| Compound | Case | Method | Remark | Result |
|---|---|---|---|---|
| shorted FeCAP made of (001)-oriented Pca21 ZrO2 and (111)-oriented, carbon-terminated TiC electrodes | 8 cation planes thick, rock-salt TiC strained to fit the film, single domain, polarization counted from cubic fluorite, polarity named as it started, planes counted from the interface that the polarization points away from | r²SCAN+rVV10 | not checked against measurements; the film didn't stay uniform, so its phase and any polarization are only the starting ones; an electrode reconstructed; an interface reacted | local density of states at the Fermi energy in cation plane 7 0.0046 per eV per cation; local density of states at the Fermi energy in cation plane 8 0.063 per eV per cation |
| orthorhombic (Pca2_1) Hf0.5Zr0.5O2(001) ferroelectric capacitor with Mo(110) electrodes at zero bias | 8 cation planes thick, ordered alloy, bcc Mo strained to fit the film, abrupt single-domain model, polarization counted from cubic fluorite, with Ti in place of the metal of the electrode's first plane at its top interface, polarized toward the top interface, planes counted from the interface that the polarization points away from | r²SCAN+rVV10 | not checked against measurements | local density of states at the Fermi energy in cation plane 7 0.062 per eV per cation; local density of states at the Fermi energy in cation plane 8 0.29 per eV per cation |
| short-circuited TiN(111)/Al0.67Sc0.33N(0001)/TiN(111) capacitor with a wurtzite film and Ti-terminated electrodes | 8 cation planes thick, ordered alloy with zigzag chains of the rarer cation, rock-salt TiN strained to fit the film, abrupt single-domain model, with Hf in place of all the outermost cations at its top interface, polarized away from the top interface, planes counted from the interface that the polarization points away from | r²SCAN+rVV10 | not checked against measurements; the electrode is strained by up to 5.6% | local density of states at the Fermi energy in cation plane 7 0.0061 per eV per cation; local density of states at the Fermi energy in cation plane 8 0.022 per eV per cation |
| ferroelectric t-PbTiO3(001) (P4mm) between (001)-oriented iron plates with no voltage across them | slab of 17 cation planes, PbO-terminated, bcc Fe strained to fit the film, sharp single-domain model, planes indexed from the interface at the tail of P | r²SCAN+rVV10 | not checked against measurements | local density of states at the Fermi energy in cation plane 7 1.3e-06 per eV per cation; local density of states at the Fermi energy in cation plane 8 2.6e-06 per eV per cation; local density of states at the Fermi energy in cation plane 9 8.5e-06 per eV per cation; local density of states at the Fermi energy in cation plane 10 4.4e-05 per eV per cation; local density of states at the Fermi energy in cation plane 11 8.4e-05 per eV per cation; local density of states at the Fermi energy in cation plane 12 0.00082 per eV per cation |
| orthorhombic (Pca2_1) HfO2(001) ferroelectric capacitor with W(110) electrodes at zero bias | 8 cation planes thick, bcc W strained to fit the film, abrupt single-domain model, polarization counted from cubic fluorite, with 1/2 O added and 1/2 H added for each outermost cation at its top interface, polarized toward the top interface, planes counted from the interface that the polarization points away from | r²SCAN+rVV10 | not checked against measurements | local density of states at the Fermi energy in cation plane 7 0.0045 per eV per cation; local density of states at the Fermi energy in cation plane 8 0.080 per eV per cation |
| a shorted capacitor of wurtzite ZnO (0001) between Zr(0001) electrodes | 8 cation planes thick, hcp Zr strained to fit the film, single domain, planes counted from the interface that the polarization points away from | r²SCAN+rVV10 | not checked against measurements; an interface reacted | local density of states at the Fermi energy in cation plane 7 0.088 per eV per cation; local density of states at the Fermi energy in cation plane 8 0.13 per eV per cation |
| shorted FeCAP made of (001)-oriented Pca21 Hf0.5Zr0.5O2 and (100)-oriented, oxygen-terminated RuO2 electrodes | 8 cation planes thick, ordered alloy, rutile RuO2 strained to fit the film, abrupt single-domain model, polarization counted from cubic fluorite, with 1/2 N added for each outermost cation at its top interface, polarized toward the top interface, planes counted from the interface that the polarization points away from | r²SCAN+rVV10 | not checked against measurements | local density of states at the Fermi energy in cation plane 7 0.0021 per eV per cation; local density of states at the Fermi energy in cation plane 8 0.036 per eV per cation |
| shorted FeCAP made of (001)-oriented Pca21 ZrO2 and (100)-oriented, oxygen-terminated RuO2 electrodes | 8 cation planes thick, rutile RuO2 strained to fit the film, abrupt single-domain model, polarization counted from cubic fluorite, polarized from bottom to top, with one O moved from the film's outermost layer into the electrode at the top interface, one per 80 Å², neutral cell, planes counted from the interface that the polarization points away from | r²SCAN+rVV10 | not checked against measurements; an electrode reconstructed; the film's middle turned into the tetragonal phase | local density of states at the Fermi energy in cation plane 7 0.0017 per eV per cation; local density of states at the Fermi energy in cation plane 8 0.033 per eV per cation |
| shorted MFM stack of IrAl(110)/o-Hf0.5Zr0.5O2(001) (Pca21)/IrAl(110) | 8 cation planes thick, ordered alloy, CsCl-type IrAl strained to fit the film, abrupt single-domain model, polarization counted from cubic fluorite, polarized from bottom to top, with one O moved from the film's outermost layer into the electrode at the top interface, one per 79 Å², neutral cell, planes counted from the interface that the polarization points away from | r²SCAN+rVV10 | not checked against measurements; an electrode reconstructed; the defect may be spread over several sites | local density of states at the Fermi energy in cation plane 7 0.0051 per eV per cation; local density of states at the Fermi energy in cation plane 8 0.090 per eV per cation |
| FE PbZr0.5Ti0.5O3 (tetragonal, P4mm, (001) orientation) between the Rh-terminated faces of two RhAl(001) electrodes shorted together | 17 cation planes thick, ending in PbO, ordered alloy, CsCl-type RhAl strained to fit the film, abrupt single-domain model, planes counted from the interface that the polarization points away from | r²SCAN+rVV10 | not checked against measurements; the electrode is strained by up to 5.2% | local density of states at the Fermi energy in cation plane 7 1.9e-05 per eV per cation; local density of states at the Fermi energy in cation plane 8 1.3e-06 per eV per cation; local density of states at the Fermi energy in cation plane 9 2.7e-06 per eV per cation; local density of states at the Fermi energy in cation plane 10 2e-06 per eV per cation; local density of states at the Fermi energy in cation plane 11 1.7e-05 per eV per cation; local density of states at the Fermi energy in cation plane 12 6.3e-05 per eV per cation |
| a shorted capacitor of wurtzite Al0.67Sc0.33N (0001) on Pt(111) and under W-ended WN(0001) | 8 cation planes thick, ordered alloy with zigzag chains of the rarer cation, fcc Pt and NiAs-type WN strained to fit the film, abrupt single-domain model, polarized away from the top interface, planes counted from the interface that the polarization points away from | r²SCAN+rVV10 | not checked against measurements | local density of states at the Fermi energy in cation plane 7 0.011 per eV per cation; local density of states at the Fermi energy in cation plane 8 0.021 per eV per cation |
| orthorhombic (Pca2_1) Hf0.5Zr0.5O2(001) ferroelectric capacitor with W(110) electrodes at zero bias | 8 cation planes thick, ordered alloy, bcc W strained to fit the film, single domain, polarization counted from cubic fluorite, with Ge in place of all the outermost cations at its top interface, polarized away from the top interface, planes counted from the interface that the polarization points away from | r²SCAN+rVV10 | not checked against measurements; an interface reacted | local density of states at the Fermi energy in cation plane 7 0.0090 per eV per cation; local density of states at the Fermi energy in cation plane 8 0.21 per eV per cation |
| shorted MFM stack of RuAl(110)/o-Hf0.5Zr0.5O2(001) (Pca21)/RuAl(110) | 8 cation planes thick, ordered alloy, CsCl-type RuAl strained to fit the film, abrupt single-domain model, polarization counted from cubic fluorite, with 1/2 O added and 1/2 H added for each outermost cation at its top interface, polarized toward the top interface, planes counted from the interface that the polarization points away from | r²SCAN+rVV10 | not checked against measurements | local density of states at the Fermi energy in cation plane 7 0.0039 per eV per cation; local density of states at the Fermi energy in cation plane 8 0.052 per eV per cation |
| a shorted capacitor of polar (Pca21) Hf0.5Zr0.5O2 (001) between Ta-ended TaN(111) electrodes | 8 cation planes thick, ordered alloy, rock-salt TaN strained to fit the film, abrupt single-domain model, polarization counted from cubic fluorite, with 1 O added for each outermost cation at its top interface, polarized away from the top interface, planes counted from the interface that the polarization points away from | r²SCAN+rVV10 | not checked against measurements | local density of states at the Fermi energy in cation plane 7 0.0079 per eV per cation; local density of states at the Fermi energy in cation plane 8 0.16 per eV per cation |
| orthorhombic (Pca2_1) HfO2(111) ferroelectric capacitor with Ru(0001) electrodes at zero bias | 8 cation planes thick, hcp Ru strained to fit the film, abrupt single-domain model, polarization counted from cubic fluorite, planes counted from the interface that the polarization points away from | r²SCAN+rVV10 | not checked against measurements | local density of states at the Fermi energy in cation plane 7 0.0062 per eV per cation; local density of states at the Fermi energy in cation plane 8 0.13 per eV per cation |
| a shorted capacitor of wurtzite Ga0.67Sc0.33N (0001) between Zr-ended ZrN(111) electrodes | 8 cation planes thick, ordered alloy with zigzag chains of the rarer cation, rock-salt ZrN strained to fit the film, single domain, planes counted from the interface that the polarization points away from | r²SCAN+rVV10 | not checked against measurements; an interface reacted | local density of states at the Fermi energy in cation plane 7 0.083 per eV per cation; local density of states at the Fermi energy in cation plane 8 0.19 per eV per cation |